DFT results

Ba3FeMo2O12 (C2/c) was studied in r²SCAN, where its ρ equals 4.80 g/cc, its ΔE vs. competing phases equals 16 meV/atom and its crystal binding energy relative to isolated atoms equals 5.57 eV atom⁻¹.
Ti3HfC3N (#160) was studied in r²SCAN, where its ρ equals 7.30 g/cc, its ΔE vs. competing phases equals 37 meV/atom, its crystal binding energy relative to isolated atoms equals 7.25 eV atom⁻¹ and its electronic DOS g(EF) equals 0.15 per eV per atom.
Within r2SCAN+D4, Ta6SeS (P4mm) is found to have a ρ of 13.66 g/cc, a ΔE vs. competing phases of 20 meV/atom and an electronic DOS g(EF) of 0.61 per eV per atom.
Within r²SCAN, ScSeS (P21/c) is found to have a computed E_gap of 0.75 eV.
UCoSrBaO6 (#4) was studied in r2SCAN+U, where its shear modulus equals 47 GPa and its elastic modulus equals 124 GPa.
GaZn2SbN4 (#7) was studied in r2SCAN+rVV10, where its ρ equals 6.36 g/cc, its ΔE vs. competing phases equals -1 meV/atom and its crystal binding energy relative to isolated atoms equals 3.77 eV atom⁻¹.
uranium zirconium carbide (UZrC2) (#227) was studied in r²SCAN, where its maximum local magnetic moment equals 0.77 μB, its saturation magnetisation μ_0M_s equals 0.04 T, its magnitude of the spin polarization at the Fermi level equals 16 % and its energy of the lowest non-ferromagnetic order relative to the ferromagnetic state equals -7 meV per magnetic atom.
HfSc3MnLiTe8 (#160) was studied in r²SCAN (remark: the magnetic order is undecided), where its maximum local magnetic moment equals 4.39 μB, its saturation magnetisation μ_0M_s equals 0.13 T and its energy of the lowest non-ferromagnetic order relative to the ferromagnetic state equals -4 meV per magnetic atom.
vanadium boride (V2B) (#140) was studied in r²SCAN, where its shear modulus equals 208 GPa and its elastic modulus equals 490 GPa.
zirconium vanadium boride (ZrVB4) (#55) was studied in r²SCAN, where its E_form equals -0.84 eV atom⁻¹.
Ce2Be17 (R-3m) was studied in r²SCAN, where its atomic volume equals 10.6 Å³ per atom.
iron chromium vanadium oxide (Fe3CrV4O16) (#5) was studied in r2SCAN+U, where its volumetric swelling on lithium uptake equals 5.2 %, its average lithium insertion voltage equals 2.62 V, its energy above competing phases after full Li insertion equals 62 meV/atom, its incorporated Li content x (atoms/f.u.) equals 2 and its average binding energy of interstitial Li equals 2.62 eV.
hafnium zirconium oxide (Hf2ZrO6) (#14) was studied in r²SCAN, where its high-frequency dielectric constant equals 4.65, its lowest Γ-point optical vibrational wavenumber equals 64 cm-1 and its maximum zone-center phonon frequency with LO-TO splitting equals 807 cm-1.
Within r²SCAN, strontium lanthanum germanide (Sr4La3Ge13) (#63) is found to have a ρ of 5.64 g/cc, a ΔE vs. competing phases of 41 meV/atom, a crystal binding energy relative to isolated atoms of 4.11 eV atom⁻¹ and an electronic DOS g(EF) of 0.37 per eV per atom.
Ca4LiB3N6 (#229) was studied in r²SCAN, where its ΔE vs. competing phases equals -41 meV/atom.
Cs3PbCl7 (P4/mbm) was studied in r2SCAN+rVV10, where its {001} Wulff area fraction equals 0.0 %.
Within r2SCAN+U, lithium nickel vanadium oxide (LiNiVO4) (#91) (elements: metals) is found to have a lowest antisite pair formation energy of 0.10 eV.
A (101) slab of magnesium palladium selenide (MgPdSe2) (#131) was studied in r²SCAN, where its ionization potential equals 5.46 eV.
NiRuAl2 intermetallic (#225) was studied in r²SCAN, where its computed E_gap equals 0.00 eV.
ordered Ba0.5Ca0.5H2 (#11) was studied in PBE0, where its net spin moment equals 0.00 Bohr magnetons per atom.
Mg23AuW7ReO48 (P1) was studied in r2SCANh, where its computed Eg^SOC equals 1.90 eV, its ρ equals 6.08 g/cc and its ΔE vs. competing phases equals 91 meV/atom.
Within HSE, Al16Ga8In7AgO48 (#3) is found to have an E_form of -2.31 eV atom⁻¹.
Within r²SCAN, a (01-18) slab of chromium zirconium vanadium nitride (CrZr2VN4) (#166) is found to have a workfunction of 2.78 eV.
HgCu15LaSr39O64 (#1) was studied in r2SCAN+U, where its net spin moment equals 0.00 Bohr magnetons per atom.
magnesium zinc gallium selenide (Mg17Zn5Ga2Se24) (#6) was studied in r²SCAN, where its computed Eg^SOC equals 0.78 eV.
thorium nitride (Th5N6) (#12) was studied in r²SCAN, where its net spin moment equals 0.00 Bohr magnetons per atom.
A (001) slab of Co5Ni2Pt5 intermetallic (#2) (slab: large) was studied in r²SCAN, where its E_ads(O) from r2SCAN equals 0.69 eV.
CaTh(PO4)2 (Pnma) was studied in HSE, where its computed E_gap equals 7.21 eV.
Within r²SCAN, yttrium germanide (Y5Ge6) (#65) is found to have an equilibrium crystal shape (ECS) elongation of 1.15, a Wulff shape flatness of 1.04, a surface energy weighted by Wulff facet area fractions of 0.89 J/m², an energy of formation of a 5 nm nanocrystal of -0.701 eV atom⁻¹ and a Wulff crystal sphericity of 0.91.
terbium molybdenum silicide (Tb2MoSi2) (#12) was studied in r²SCAN (remark: 4f levels left out), where its computed E_gap equals 0.00 eV.
Zr3SeS (#129) was studied in r2SCAN+D4, where its atomic volume equals 20.7 Å³ per atom.
Sc27GeN24 (#123) was studied in r²SCAN, where its shear modulus equals 141 GPa and its elastic modulus equals 336 GPa.